Simulation summary

formula, space group, system, functional, remark, result
"amorphous mixed oxide of indium, gallium and zinc in the atomic proportions 1:1:2", -, "Zn atom (bonded to 4 O; 2.52 Å from the defect) at an O vacancy holding one H (charge -1; as H on metal; the missing O was bonded to 2 Ga and 1 Zn; nearest metals Ga at 1.5 Å, Ga at 1.7 Å, Zn at 2.1 Å, Zn at 3.2 Å and Zn at 3.4 Å)", LAK on r2SCAN geometries, "such values missed their lab check; a learned potential made the glass; metals trap two of the electrons, and in HSE06 such forms are almost never as stable as charge +1; the sign means little, as η is near 1", C_Q (e²qQ/h) of ⁶⁷Zn 15.5 MHz
interstitial H near the interface of amorphous HfO2 on monolayer WS2, -, "0.4 Å into the monolayer WS2 from interface 2, bonded to 1 O at charge +1, bonded to 1 Hf at charge -1", HISS, one site in one model; the same calculation in HSE06 missed its lab check, "effective electron correlation energy, U_eff, of the defect in charge state 0 -2.94 eV"
Si dangling bond (backed by three Si) with added CH3 near the interface of SiO2 on Si0.75Ge0.25(001) strained to Si, -, "0.8 Å deep in Si0.75Ge0.25, measured from interface 2", HSE06 hybrid DFT, one site in one model; its depth differs with its charge, total spin moment in charge state 0 0.00 μB
hafnium zirconium oxide (HfZrO4), Pc, "W-on-Hf substitution neighboring a Mg-on-Hf substitution, polar orthorhombic phase, Hf and Zr in alternate (001) planes, charge +1, spin 1/2, about C1 symmetry, nucleus: Hf with 7 O at 2.02 to 2.28 Å, 2.28 Å from the atom with the most spin", r2SCAN on HSE06 geometries, -, atomic spin population (Voronoi partitioning) -0.012 electrons
hydroxylated m-HfO2(-111) with terminal and bridging OH coverages of 2.3 and 2.3 nm⁻², -, "adsorbed product of the step O-GaEt2* + H2O → O-GaEt(OH)* + C2H6 (earlier: GaEt3 binds at O-H and loses Et as C2H6), 0.76 nm⁻² coverage", r2SCAN on r2SCAN+rVV10 geometries, the product may have lower forms, ΔVL on adsorption with respect to the adsorbate-free substrate -0.44 eV
TaCl5* → TaCl4* + Cl* step on TaSi2(10-12) with Si termination and 7.9 Cl per nm² preadsorbed, -, supercell area of 1.53 nm², RPBE//rev-vdW-DF2, "the surface itself rearranges; the layer rearranges into a lower form than its reference; the layer has a lower arrangement that the search missed; the saddle has no imaginary mode on a rigid slab; counts from the reactant's rearranged layer; the top may be too high, as its layer is in a higher form than the reactant's; may include a further rebuilding of the surface; the reactant is unbound in this method, so this means little", activation energy from the adsorbed reactant 3.38 eV
a-SiCN:H with 21 at.% H (modeled as Si46N32C26H28), -, "reaction Si-H + H2 → Si-H + H2 of one molecule with one Si-H bond, one 1.46-Å bond, selected as giving a low product energy, whose attacked Si carries 1 H, 2 N and 1 C and whose leaving H carries 1 Si", PBE0-D3(BJ) on r2SCAN+rVV10 geometries, "the same calculation in r2SCAN+rVV10 missed its lab check on reaction energies; the glass is a bond-switching model; this glass's gap and easiest reactions may be those of defects; an exchange, so it measures only a rearrangement of the glass", "final-state energy relative to the free reactant molecule and pristine glass (by-product in the gas phase, negative if exoergic) 0.00 eV"
zinc-blende ZnTe, -, K-on-Zn substitution, DD-RSH-CAM, -, "K–Te nearest-neighbour bond length for charge +1 3.28 angstrom; K displacement from the ideal lattice site, charge state +1 1.45 angstrom; K–Te nearest-neighbour bond length for charge 0 3.03 angstrom; K displacement from the ideal lattice site, charge state 0 1.32 angstrom; K–Te nearest-neighbour bond length for charge -1 3.00 angstrom; K displacement from the ideal lattice site, charge state -1 2.02 angstrom"
W at the Σ27 (115)[1-10] symmetric tilt grain boundary in fcc Cu, -, one solute atom per 1.00 nm², r2SCAN meta-GGA, only its sign was checked against measurements, "Rice-Wang change in work of separation per solute atom, solute at its most stable site on either fracture surface (negative if embrittling) 0.19 eV; change in ideal work of separation per area, solute in its most stable free-surface site on either side 0.03 J/m^2"
Sb2Te3, -, "recoiling Te atom, tetradymite, 3 Sb neighbours, 140 atoms, 0 K, r2SCAN+rVV10 lattice, kick ~3° from a bond line, directed toward the bonded atom, 3° off the nearest bond, θ = 53° from c, impact parameter 0.2 Å at the Sb atom 3.0 Å downstream, one simulation after a 35.7 eV kick", PBEsol on r2SCAN geometries, "not checked against measurements; may depend on the cell's size, as an interstitial ended nearer an image of its vacancy; a replacement chain ran right across the periodic cell, so a large crystal's damage may differ", stored energy of the relaxed damage 4.10 eV
Al7BN8, Cm, "Ir-on-Al substitution, ordered-alloy cell, site 4b, N coordination number 4, mean interatomic distance to these N atoms 1.90 Å", DD-RSH-CAM, "spin-orbit coupling matters here, and is left out; less sure for a partly filled d or f shell", (+3/+2) level relative to the valence band maximum 0.71 eV; (+3/+2) level's depth below the conduction band minimum 5.18 eV; (+2/+1) level relative to the valence band maximum 2.18 eV; (+2/+1) level's depth below the conduction band minimum 3.72 eV; (+1/0) level relative to the valence band maximum 2.59 eV; donor ionization energy (+1/0) 3.30 eV
the gas-phase abstraction CrO2Cl2 + SiH3 → CrO2Cl + SiH3Cl, -, -, ωB97X-D3(BJ), -, q_Hirshfeld(Cr) in product 1 0.77 e; length of the new silicon–chlorine bond in the second reaction product 2.05 angstrom; Si–Cl Mayer bond order in the second product (new bond) 1.13; partial atomic charge of silicon in the second product (Hirshfeld method) 0.34 e